formula  symmetry  functional  result
Pd2HfS6  P-3m1  r²SCAN+rVV10  electron mass in the lightest direction 0.46 mₑ; electron mass in the heaviest direction 3.48 mₑ; electrons' distance to the next band at their edge 0.62 eV; electrons' least distance to the next band, among the states near their edge 0.37 eV; distance from the electrons' edge to the other spin's 0.00 eV; hole mass in the lightest direction 1.30 mₑ
ZnBe2Te3  P63mc  r²SCAN  electron mass in the lightest direction 0.37 mₑ; electron mass in the heaviest direction 0.93 mₑ; density-of-states mass of the electrons 2.75 mₑ; electrons' distance to the next band at their edge 0.09 eV; electrons' least distance to the next band, among the states near their edge 0.00 eV; distance from the electrons' edge to the other spin's 0.00 eV
Ba2Ga2GeP2N8  Pmn21  r²SCAN+rVV10  electron mass in the lightest direction 0.30 mₑ; electron mass in the heaviest direction 0.73 mₑ; electrons' distance to the next band at their edge 0.49 eV; electrons' least distance to the next band, among the states near their edge 0.38 eV; distance from the electrons' edge to the other spin's 0.00 eV; hole mass in the lightest direction 2.08 mₑ
MgSeO4  Cmcm  r²SCAN  electron mass in the lightest direction 0.41 mₑ; electron mass in the heaviest direction 0.63 mₑ; electrons' distance to the next band at their edge 1.46 eV; electrons' least distance to the next band, among the states near their edge 1.33 eV; distance from the electrons' edge to the other spin's 0.00 eV; hole mass in the lightest direction 1.19 mₑ
NaBiSe2  C2/c  r²SCAN+rVV10  electron mass in the lightest direction 0.13 mₑ; electron mass in the heaviest direction 2.87 mₑ; electrons' distance to the next band at their edge 0.11 eV; electrons' least distance to the next band, among the states near their edge 0.00 eV; distance from the electrons' edge to the other spin's 0.00 eV; hole mass in the lightest direction 0.22 mₑ